Calculated properties

Task: estimate the GFN1-xTB (tight binding) result for SiGe₃ (P4̄m2, No. 115).
Answer: arithmetic mean of the Voigt and Reuss shear moduli 36.19 GPa, Hill Young's modulus E_H 93.08 GPa, enthalpy of mixing ΔH_mix with respect to pure Fd3̄m silicon and Fd3̄m germanium -34.93 meV atom⁻¹, Poisson's ratio (Voigt–Reuss–Hill average) 0.286, polycrystalline longitudinal sound velocity 5.297 km s⁻¹ and transverse sound velocity v_t of the polycrystalline aggregate 2.899 km s⁻¹

Task: estimate the DFT (PBEsol) result for Bi₄O₄IBr₃ (Pm, No. 6).
Answer: arithmetic mean of the Voigt and Reuss shear moduli 19.29 GPa, Hill Young's modulus E_H 48.97 GPa, highest Gamma-point phonon wavenumber of the calculated cell 478.7 cm-1, BiOBr–BiOI mixing energy (Pnma endmembers as reference) 5.734 meV atom⁻¹, Poisson's ratio (Voigt–Reuss–Hill average) 0.269 and polycrystalline longitudinal sound velocity 2.791 km s⁻¹

Q: What does Stillinger-Weber (force field) give for Hg₂SSe (Pmn2₁, No. 31)?
A: The arithmetic mean of the Voigt and Reuss shear moduli is 21.32 GPa, the Hill Young's modulus E_H is 57.14 GPa, the Poisson's ratio (Voigt–Reuss–Hill average) is 0.340, the polycrystalline longitudinal sound velocity is 3.314 km s⁻¹, the transverse sound velocity v_t of the polycrystalline aggregate is 1.632 km s⁻¹ and the θ_D from the mean sound velocity is 182.9 K.

Q: What does PET-OMAD-S (machine-learned potential) give for Mg₂GeSnN₄ (Pc, No. 7)?
A: The arithmetic mean of the Voigt and Reuss shear moduli is 69.21 GPa, the Hill Young's modulus E_H is 177.7 GPa and the highest Gamma-point phonon wavenumber of the calculated cell is 707.4 cm-1.

Task: estimate the MEAM (force field) result for Mn₂Fe₂Co intermetallic (C2/m, No. 12).
Answer: arithmetic mean of the Voigt and Reuss shear moduli 58.23 GPa, Hill Young's modulus E_H 156.6 GPa, Poisson's ratio (Voigt–Reuss–Hill average) 0.345, polycrystalline longitudinal sound velocity 5.571 km s⁻¹, transverse sound velocity v_t of the polycrystalline aggregate 2.712 km s⁻¹ and θ_D from the mean sound velocity 398.8 K

Q: What does PET-MAD-S 1.6 (machine-learned potential) give for MgZn3O4 (P-43m)?
A: The arithmetic mean of the Voigt and Reuss shear moduli is 42.13 GPa, the Hill Young's modulus E_H is 114.9 GPa and the ZnO–MgO mixing energy (F4̄3m endmembers as reference) is -4.195 meV atom⁻¹.

Task: estimate the DFT (PBE) result for Si₃GeSn₂ (P3m1, No. 156) (remark: doubtful).
Answer: arithmetic mean of the Voigt and Reuss shear moduli 39.75 GPa, Hill Young's modulus E_H 97.44 GPa, elastic stiffness constant C11 117.8 GPa, elastic stiffness constant C12 32.73 GPa, elastic stiffness constant C13 25.77 GPa and elastic stiffness constant C33 128.7 GPa

When Sn3N4 (γ, spinel, Fd-3m) is measured, the shear modulus is 64 GPa (nanoindentation).
Q: What does r2SCAN meta-GGA give for Sn3N4 (I-43d)?
A: The arithmetic mean of the Voigt and Reuss shear moduli is 48.52 GPa, the Hill Young's modulus E_H is 123.8 GPa, the elastic stiffness constant C11 is 121.0 GPa, the elastic stiffness constant C12 is 77.83 GPa, the elastic stiffness constant C44 is 82.67 GPa and the Poisson's ratio (Voigt–Reuss–Hill average) is 0.276.

Q: What does r2SCAN meta-GGA give for GaAlAsP (I212121)?
A: The arithmetic mean of the Voigt and Reuss shear moduli is 50.18 GPa, the Hill Young's modulus E_H is 124.9 GPa, the GaAlAs₂–GaAlP₂ mixing energy (P4̄m2 endmembers as reference) is 3.464 meV atom⁻¹, the Poisson's ratio (Voigt–Reuss–Hill average) is 0.244, the empirical-model Hv is 7.577 GPa and the polycrystalline longitudinal sound velocity is 6.168 km s⁻¹.

Task: estimate the PET-OMat-S (machine-learned potential) result for Si3Ge2Sn (P3m1).
Answer: arithmetic mean of the Voigt and Reuss shear moduli 42.62 GPa, Hill Young's modulus E_H 104.4 GPa, elastic stiffness constant C11 124.2 GPa, elastic stiffness constant C12 34.47 GPa, elastic stiffness constant C13 28.39 GPa and elastic stiffness constant C33 138.6 GPa

Q: What does SevenNet-l3i5+D3(BJ) (machine-learned potential) give for the hafnium tin sulfide Hf₂SnS₆ (C2/m, No. 12)?
A: The arithmetic mean of the Voigt and Reuss shear moduli is 25.77 GPa, the Hill Young's modulus E_H is 64.45 GPa and the Poisson's ratio (Voigt–Reuss–Hill average) is 0.251.

Task: estimate the MACE-MPA-0 (machine-learned potential) result for RuCuAl2 (Cmme).
Answer: arithmetic mean of the Voigt and Reuss shear moduli 60.06 GPa, Hill Young's modulus E_H 160.3 GPa, Poisson's ratio (Voigt–Reuss–Hill average) 0.335, polycrystalline longitudinal sound velocity 6.007 km s⁻¹, transverse sound velocity v_t of the polycrystalline aggregate 2.993 km s⁻¹ and θ_D from the mean sound velocity 419.5 K